Simulation summary

RPA gives YCu (space group Pm-3m, #221) (on the r2SCAN structure) an energy required to separate the solid into free neutral atoms of 4.01 eV/atom. vdW-DF-cx predicts that MAX-phase chromium aluminum carbide has a site-resolved spin magnetic moment of Cr of 0.39 μ_B and a site-resolved spin magnetic moment of C of 0.01 μ_B.